Within r2SCAN, MgHf2C (R3m) is found to have a ρ_0λ within the basal plane of 12.25 10⁻¹⁶ Ω m², a ρ_0λ along c of 28.80 10⁻¹⁶ Ω m² and a ΔE relative to P63/mmc of 9.96 meV/atom.

Within PBEsol, Sc4MgAg (P4/mmm) is found to have a ρ_0λ within the basal plane of 9.592 10⁻¹⁶ Ω m², a ρ_0λ along c of 24.09 10⁻¹⁶ Ω m², a VRH Poisson's ratio of 0.318, a longitudinal acoustic velocity (polycrystalline average) of 4.848 km s⁻¹, a transverse elastic wave velocity in the polycrystal of 2.506 km s⁻¹ and a Debye temperature derived from elastic moduli of 297.4 K.

MgScSe2 (R-3m) was studied in r2SCAN, where its ρ_0λ within the basal plane equals 14.58 10⁻¹⁶ Ω m² and its ρ_0λ along c equals 28.81 10⁻¹⁶ Ω m².

ZnAu2Al (P4/mmm) was studied in r2SCAN, where its ρ_0λ within the basal plane equals 9.955 10⁻¹⁶ Ω m² and its ρ_0λ along c equals 10.66 10⁻¹⁶ Ω m².

NbTi4Mo (P3m1) was studied in PBEsol, where its ρ_0λ within the basal plane equals 10.30 10⁻¹⁶ Ω m², its ρ_0λ along c equals 10.16 10⁻¹⁶ Ω m², its VRH Poisson's ratio equals 0.443, its longitudinal acoustic velocity (polycrystalline average) equals 5.075 km s⁻¹, its transverse elastic wave velocity in the polycrystal equals 1.621 km s⁻¹ and its Debye temperature derived from elastic moduli equals 217.2 K.

Within PBEsol, Mg2Zn3Al (R-3m) is found to have a ρ_0λ within the basal plane of 10.67 10⁻¹⁶ Ω m², a ρ_0λ along c of 9.137 10⁻¹⁶ Ω m², a VRH Poisson's ratio of 0.350, a longitudinal acoustic velocity (polycrystalline average) of 4.659 km s⁻¹, a transverse elastic wave velocity in the polycrystal of 2.239 km s⁻¹ and a Debye temperature derived from elastic moduli of 293.7 K.

ZrNb2Mo (P4/mmm) was studied in r2SCAN, where its ρ_0λ within the basal plane equals 6.287 10⁻¹⁶ Ω m² and its ρ_0λ along c equals 9.575 10⁻¹⁶ Ω m².

Within TPSS, face-centered cubic palladium (-0.75% isotropic strain within the (111) plane) is found to have a ρ_0λ within the basal plane of 4.024 10⁻¹⁶ Ω m², a ρ_0λ along c of 4.631 10⁻¹⁶ Ω m², a strain-induced change in total energy of 1.570 meV/atom and a mean in-plane stress σ_∥ (positive = tensile) of -2.406 GPa.

Within LAK, 3C-metallic silver (+3% biaxial strain parallel to (111), zero out-of-plane strain) is found to have a ρ_0λ within the basal plane of 9.451 10⁻¹⁶ Ω m², a ρ_0λ along c of 9.428 10⁻¹⁶ Ω m², a strain-induced change in total energy of 15.72 meV/atom and a mean in-plane stress σ_∥ (positive = tensile) of 3.829 GPa.

Within PBEsol, La3As2S (P-3m1) is found to have a ρ_0λ within the basal plane of 23.93 10⁻¹⁶ Ω m², a ρ_0λ along c of 27.41 10⁻¹⁶ Ω m², a VRH Poisson's ratio of 0.260, a longitudinal acoustic velocity (polycrystalline average) of 4.700 km s⁻¹, a transverse elastic wave velocity in the polycrystal of 2.676 km s⁻¹ and a Debye temperature derived from elastic moduli of 294.5 K.

BaCaMg (I4mm) (lattice parameters set to BaCaZn values) was studied in PBEsol, where its ρ_0λ within the basal plane equals 14.82 10⁻¹⁶ Ω m² and its ρ_0λ along c equals 21.32 10⁻¹⁶ Ω m².

fcc iridium (Fm-3m) (under uniaxial strain of -2.25% in the [111] direction) was studied in MGGAC, where its ρ_0λ within the basal plane equals 3.735 10⁻¹⁶ Ω m² and its ρ_0λ along c equals 3.901 10⁻¹⁶ Ω m².

Within PBEsol, TiRh2In (P4/mmm) is found to have a ρ_0λ within the basal plane of 10.10 10⁻¹⁶ Ω m².

Within PBEsol, Mg2YSnN (P4/mmm) is found to have a ρ_0λ within the basal plane of 86.76 10⁻¹⁶ Ω m², a ρ_0λ along c of 186.7 10⁻¹⁶ Ω m², a VRH Poisson's ratio of 0.195, a longitudinal acoustic velocity (polycrystalline average) of 5.976 km s⁻¹, a transverse elastic wave velocity in the polycrystal of 3.678 km s⁻¹ and a Debye temperature derived from elastic moduli of 459.5 K.

TiN (titanium(III) nitride) (P6_3/mmc) (wurtzite starting geometry) was studied in PBEsol, where its ρ_0λ within the basal plane equals 9.475 10⁻¹⁶ Ω m², its ρ_0λ along c equals 7.079 10⁻¹⁶ Ω m² and its energy difference ΔE vs. the rock salt (B1) structure equals 144.0 meV/atom.

Within PBEsol, TiZr2 (I4/mmm) (lattice parameters set to HfZr2 values) is found to have a ρ_0λ within the basal plane of 6.243 10⁻¹⁶ Ω m² and a ρ_0λ along c of 10.63 10⁻¹⁶ Ω m².